Calculated properties

With ωB97X-D3(BJ), we obtain for gaseous IrCp2⁻ (singlet, anion of: bis(cyclopentadienyl)iridium) a shortest Ir–C bond length (central atom to ligand) of 1.995 Å, a longest Ir(center)–C(ligand) distance of 2.994 Å and a Cp(centroid)–Ir–Cp(centroid) angle of 165 deg.
Calculations on gaseous IrCp(CO)(NMe3) (name: carbonyl(cyclopentadienyl)(trimethylamine)iridium) with ωB97X-D3(BJ) yield a shortest Ir–C bond length (central atom to ligand) of 1.816 Å, a longest Ir(center)–C(ligand) distance of 2.314 Å, an interatomic distance d(Ir-N) of 2.166 Å, a θ(C-Ir-Cp) of 138 deg, a ∠C–Ir–N of 89 deg and a Cnt–Ir–N angle (Cnt = cyclopentadienyl centroid) of 132 deg.